Calculated properties

Compound & Symmetry & System & Theory & Remark & Result \\
\hline
a-InGaZnO4 functionalized with OH at 6.9 groups/nm² & - & adsorbed product of the step O-Hf(NMe2)3* + H2O → O-Hf(NMe2)2(OH)* + HNMe2 (earlier: Hf(NMe2)4 binds at O-H and loses NMe2 as HNMe2), 0.86 nm⁻² coverage & r²SCAN on r²SCAN+rVV10 geometries & one small patch, and a learned potential made the glass; the surface is metastable, as it has a lower form; the product may have lower forms & shift of the vacuum level by the adsorbate (relative to the adsorbate-free surface) -0.44 eV \\
ferroelectric orthorhombic HfO2 & - & Al–N defect pair (Al_Hf–N_O), charge -1, spin 1/2, on the O site with 3 Hf at a mean 2.10 Å, about C1 symmetry, nucleus: Hf with 6 O at 2.02 to 2.31 Å and 1 N at 2.22 Å, 2.22 Å from the atom with the most spin, mean of 2 alike & DD-PBE0 on HSE06 geometries & the electron may be partly the host's own; the isotropic part lacks core polarization & isotropic ¹⁷⁷Hf hyperfine coupling a -19.4 MHz; axial ¹⁷⁷Hf hyperfine coupling b (A∥ = a + 2b) 0.64 MHz \\
In_5/Ge(100)-p(2×2), clean, asymmetric dimers & - & unreacted with the surface & r²SCAN+rVV10 & this method missed its lab check; the flat form isn't level & energy of the heaped or upright form less the flat-lying form 0.03 eV \\
interstitial C near the interface of Al2O3 on 4H-SiC(0001) & - & 0.5 Å into the amorphous Al2O3 from interface 2, the C face, (000-1), of 4H-SiC against Al2O3, bonded to 1 C + 3 Si at charge +2, bonded to 2 Al + 1 C + 1 Si at charge -4, Fermi level at the VBM of 4H-SiC, against graphite & r2SCAN & one site in one model; includes a wider rearrangement of the stack; its depth differs with its charge; not checked against measurements & formation energy (charge +2) 0.85 eV; formation energy (charge +1) 1.55 eV \\
reaction RuCl2(CO)3* → RuCl2(CO)2* + CO* on Ru/Si-terminated CsCl-type RuSi(110) precovered with 6.2 CH3 per nm² & - & supercell area of 0.97 nm² & rev-vdW-DF2 & the surface itself rearranges; the layer rearranges into a higher form than its reference, and a lower one may exist & Ru-C distance in the transition state (breaking bond) 2.30 Å; magnitude of the transition state's imaginary frequency (rigid slab) 76 cm-1; net Bader charge on the adsorbate in the transition state -1.24 e; zero-point correction to the forward barrier -0.02 eV \\
reaction Hf(CH3O)(MeCp)2(CH3)* + H* → Hf(MeCp)2(CH3)* + CH3OH* on Hf/N-terminated HfN(100) & - & - & RPBE//rev-vdW-DF2 & the barrier may be far too high, as the path may not begin at the reactant's lowest pose & activation barrier from the separately adsorbed reactants 2.98 eV \\
H atom transfer from adsorbed CH2CHCH2 to the Al-terminated NiAl(100) surface, leaving CH2CHCH* & - & - & optB88-vdW//rev-vdW-DF2 & the same calculation in rev-vdW-DF2 missed its lab check & activation barrier from the adsorbed reactant 1.29 eV \\
IrSi & Pnma & Ag migration by the vacancy mechanism, on Ir's site, paired with a vacancy of Ir, axes b < a < c & r2SCAN & not checked against measurements & solute-vacancy binding energy (positive if they attract) 0.06 eV \\
H diffusion along the coincidence interface of Ru(0001) with N-terminated WC-type TaN(0001) & - & 16:13 coincidence cell, rotation angle 13.9°, TaN strained by 2.2% and 2.2% & r2SCAN & this method missed its lab check; an idealized interface & migration barrier of the interstitial H (along [2-1-10]) 0.67 eV; migration barrier of the interstitial H (along [01-10]) 0.67 eV \\
aqueous conversion of Nb(SO4)(OH)3(H2O)2, HSO4⁻ and H⁺ into NbO(HSO4)(SO4)(H2O)3 plus H2O & - & ligand, in any protonation state: sulfate & r²SCAN-D4/SMD//B3LYP-D4 with no outer waters and a literature proton hydration energy & not checked against measurements, and ωB97M-V/SMD's mean absolute error on binding constants is 9.3 log units & log10 of the equilibrium constant at 25 °C -4.5 \\
Au_6/ML-MoSe2 (ML = monolayer) & - & putative global minimum, unreacted with the surface & r²SCAN+rVV10 & this method missed its lab check; the program warned about an electronic state; the flat form isn't level & energy to detach one atom as an isolated adatom 2.29 eV \\
gaseous CF3OO & - & name: trifluoromethylperoxyl radical & G0W0@ωB97X-D3(BJ)//ωB97X-D3(BJ) & not checked against measurements & binding energy of occupied level 1 (counted from the highest, with levels of like energy grouped) 12.3 eV; binding energy of occupied level 2 (counted from the highest, with levels of like energy grouped) 12.9 eV; binding energy of occupied level 3 (counted from the highest, with levels of like energy grouped) 15.7 eV; binding energy of occupied level 4 (counted from the highest, with levels of like energy grouped) 16.7 eV; binding energy of occupied level 5 (counted from the highest, with levels of like energy grouped) 16.9 eV; binding energy of occupied level 6 (counted from the highest, with levels of like energy grouped) 17.3 eV \\
interstitial O2 in amorphous In-Zn-O (In:Zn = 1:5) & - & - & r2SCAN & a learned potential made the glass; not checked against measurements, and a related check on crystals missed & standard deviation over sites beside voids of the transition level (0/-2) 0.23 eV; standard deviation over sites beside voids of the transition level (0/-1) 0.26 eV \\
interstitial O near the a-Al2O3/a-In3GaZn2O8 interface & - & 2.2 Å into the amorphous Al2O3 layer from interface #1, charge-+2 geometry bonded to 1 Al + 1 In + 1 O, charge--2 geometry bonded to 2 Al + 1 In & HSE06 & one site in one model; one charge is only metastable; the glass itself may hold the carrier; this method missed its lab check & transition level above valence band of amorphous In3GaZn2O8 (+2/+1) 0.00 eV; transition level below conduction band of amorphous In3GaZn2O8 (+2/+1) 2.27 eV; transition level above valence band of amorphous Al2O3 (+2/+1) -0.07 eV; transition level below conduction band of amorphous Al2O3 (+2/+1) 5.51 eV \\
TiSi & Pnma & In migration by the vacancy mechanism, on Si's site, paired with a vacancy of Si, axes b < c < a & RPBE on r²SCAN geometries & not checked against measurements & solute-vacancy binding energy (positive if they attract) 0.30 eV \\
Si on Hf's site near the interface of amorphous HfO2 on amorphous In3GaZn2O8 & - & 2.5 Å into the amorphous HfO2 from interface 1, at a site bonded to 8 O & HSE06 & one site in one model; a metastable level; not converged with the cell's size; this method missed its lab check; includes rebonding & vertical level above valence band of amorphous In3GaZn2O8 (charge +1 to 0) 2.59 eV; relaxation energy after the vertical transition (charge +1 to 0) 1.84 eV; mass-weighted displacement ΔQ between the charge states (+1/0) 16.6 amu^½ Å \\
amorphous indium zinc oxide with an atomic In:Zn ratio of 5:1 & - & O atom (bonded to 3 In and 1 Zn at 2.01 to 2.24 Å), defect-free quenched configuration #5 & r²SCAN with semicore states & such values missed their lab check; a learned potential made the glass & quadrupole coupling C_Q of ¹⁷O 3.00 MHz \\
the gas-phase dissociation YCl2(NHtBu)⁻ → YCl2⁻ + NHtBu & - & - & ωB97M-V//ωB97X-D3(BJ) & not checked against measurements & dissociation energy at 0 K 3.48 eV \\
dissociation of adsorbed AlH(CH3)2 into adsorbed Al(CH3)2 and H on CO-precovered Al/Co-terminated CoAl(110) (6.6 CO/nm²) & - & supercell area of 0.91 nm² & optB88-vdW//rev-vdW-DF2 & the same calculation in rev-vdW-DF2 missed its lab check on clean surfaces' barriers; only an estimate, as no saddle converged & activation barrier from the adsorbed reactant 0.22 eV; reverse activation barrier from the separately adsorbed products 0.59 eV; energy of the transition state relative to the gas-phase reactant -1.74 eV; energy of the transition state less that on the clean surface, both relative to the gas 0.70 eV \\
amorphous In-Ga-Zn-O (In:Ga:Zn = 2:1:3) & - & O atom (bonded to 2 In and 1 Zn; 2.91 Å from the defect) at interstitial H (charge -1; as H on metal; nearest metals Ga at 1.6 Å, In at 1.9 Å, Zn at 2.7 Å, Zn at 3.0 Å and Ga at 3.2 Å) & r2SCAN & not checked against measurements; a learned potential made the glass; usually not the lowest form at this charge; without the cell's charged background, about 0.2 eV higher per unit of positive charge; with the core hole its sign may differ & initial-state O 1s binding-energy shift (relative to its element's mean in the defect-free film) -0.66 eV; initial-state O 1s binding-energy shift (relative to the same atom without the defect) -0.15 eV \\
(10-14) MnCl2 surface & - & reaction Mn* + Cl* + Hacnac(g) → Mn(acnac)* + HCl(g) (acnac = 4-iminopent-2-en-2-olate) at a top Mn atom (originally bonded to 5 Cl), 1.58 nm² supercell & RPBE//r²SCAN+rVV10 & not checked against measurements & reaction energy of the ligand's uptake 0.84 eV \\
clean bixbyite In2O3(111) surface & - & F atom (in FXe; bonded to Xe) of reacted XeF2 (split into FXe (on O) and F (on In)), 0.56 nm⁻² coverage & r²SCAN+rVV10 & other products may be lower & bond length F-Xe 2.02 Å; height above the adsorbate-free surface's top heavy atom 4.2 Å \\
tetragonal (P42/nmc) Hf0.5Zr0.5O2 with Ca on 6.25% of the cation sites and Ta on 12.5% of the cation sites & - & stress-free, one quasi-random Hf13Zr13Ta4Ca2O64 cell & r²SCAN+rVV10 & the tetragonal cell is distorted, and is tetragonal only on average & mean Bader charge of Ta 3.02 e; mean Bader charge of Hf 2.73 e; mean Bader charge of Zr 2.69 e; mean Bader charge of Ca 1.60 e; mean Bader charge of O -1.34 e \\
surface-hydroxylated α-Al2O3(0001) with bridge-bonded OH at an areal density of 15.3 nm⁻² & - & band of the bend of OH bonded to three Al (the higher in wavenumber of 2 such; one mode per cell) at the reacting site after the step O-SiMe3* + Al2Me6 → O-Al2Me5* + SiMe4 (earlier: SiMe3(NMe2) binds at O-H and loses NMe2 as HNMe2), 1.4 nm² surface cell & rev-vdW-DF2 & not checked against measurements; the product may have lower forms & infrared intensity (per cell, field normal to the surface) 23 km/mol \\
w-AlN & - & Hf–Li defect pair (Hf_Al–Li_Al), charge 0, spin 1/2, about C1 symmetry, nucleus: Hf with 5 N at 1.97 to 2.81 Å, part of the defect, 4.45 Å from the atom with the most spin & HSE06 & - & net spin on the atom (in its Voronoi cell) 0.001 electrons; net d spin on the atom (in its PAW sphere) 0.001 electrons \\
ordered Ga0.875Al0.125As & F-43m & Te atom occupying an As lattice site, ordered alloy, 16e site, 4 Ga neighbours at a mean 2.46 Å & DD-RSH-CAM & a further charge may be stable; this method missed its lab check & highest stable charge 1 e; lowest stable charge 0.00 e \\
(111) face of bare nickel & - & ordered monolayer of the amine C18H39N (R-NH2 → RNH2*, R = octadecyl), 3.85 × 10¹⁴ molecules/cm², 1 per cell & r²SCAN+rVV10 on rev-vdW-DF2 geometries & not checked against measurements; uncertain by about 0.2 μB & change in the ferromagnetic slab's spin moment on coating -0.3 μB per molecule \\
amorphous In-Ga-Zn-O (In:Ga:Zn = 2:1:1) & - & O atom (bonded to 2 In, 1 Ga and 1 Zn; 2.97 Å from the defect) at an O vacancy with one H 3.4 Å away (charge -1; as H on metal; the missing O was bonded to 3 In and 1 Zn; the metals nearest to the vacant site are Ga at 1.6 Å, In at 1.7 Å, In at 2.4 Å, Zn at 3.0 Å and In at 3.6 Å) & r2SCAN & not checked against measurements; a learned potential made the glass; metals trap two of the electrons, and in HSE06 such forms are almost never as stable as charge +1; without the cell's charged background, about 0.2 eV higher per unit of positive charge; with the core hole its sign may differ & initial-state O 1s binding-energy shift (relative to its element's mean in the defect-free film) 0.28 eV; initial-state O 1s binding-energy shift (relative to the same atom without the defect) -0.11 eV \\
otherwise H-covered Si(001)-2×1 with rebonded SB steps & - & reaction CH3* + H* → CH4(g) (recombinative desorption) at two neighbouring rebonded atoms at a step's foot (Si-CH3 and Ge-H), 4.73 nm² cell & rev-vdW-DF2//r²SCAN+rVV10 & not checked against measurements; a state with two lone dangling bonds may have a lower, spin-polarized form & reaction energy (to the separated products) 1.69 eV; reaction energy (to the adsorbed products, before desorption) 1.56 eV; desorption energy of the gaseous product 0.13 eV \\
clean (0001) surface of ruthenium & - & C atom (bonded to 3 H and Hf, and to 3 Ru of the surface) of intact adsorbed Hf(MeCp)2Me(OMe), 0.63 nm⁻² coverage & r²SCAN on r²SCAN+rVV10 geometries & partly dissociated, with a bond stretched by over 18%; at best metastable, as a reacted form is lower & Bader charge of C (ground state) -0.40 e; Bader charge of C (with the core hole, counting its charge) -1.12 e; adsorbate's gain of Bader electrons with the core hole (which overstates the charge transfer) 0.77 \\
Q³ α-cristobalite SiO2(101) surface (4.9 SiOH nm⁻²) & - & band of the rock of CH3 bonded to C (the highest in wavenumber of 3 such; one mode per cell) at the reacting site after the step O-HfCl3* + iPrOH → O-HfCl2(OiPr)* + HCl (earlier: HfCl4 binds at O-H and loses Cl as HCl), 1.6 nm² surface cell & r²SCAN+rVV10 & the product may have lower forms & share of the named motion in the band 72 % \\
hexagonal La2O3 & P-3m1 & Y on La's site, charge +1, spin 1/2, about C1 symmetry, nucleus: La with 7 O at 2.32 to 2.78 Å, 2.78 Å from the atom with the most spin & DD-PBE0 on HSE06 geometries & - & net spin on the atom (in its Voronoi cell) -0.003 electrons \\